compound & system & method & remark & result \\
\hline
F occupying the oxygen site in a-InGaZnO4 & O site, pre-defect bonds 1.83/1.85 Å to Ga and 1.96 Å to Zn, EF = EC, vs. ½F2 and ½O2 & HISS & a learned potential made the glass; not checked against measurements; one site in one model & charged-state formation energy (q = +1) 0.16 eV \\
silicon (amorphous, hydrogenated, 10 at.% H, cell formula H12Si108) & reaction Si-Si + H2 → Si-H + H-Si of one molecule with one Si-Si bond, one site selected for a low TS, d(Si–Si) = 2.34 Å, neighbors: 4 Si (attacked atom), 4 Si (leaving atom), angles to the bond at the leaving atom = 93°, 104°, 139° & r2SCAN on r2SCAN+rVV10 geometries & barely checked against measurements; a learned potential made the glass; other bonds change too; probably about 0.2 eV too low, to judge by coupled cluster on molecules; the highest of 3 saddles & energy barrier relative to the most stable pre-reaction complex at the bond 0.63 eV \\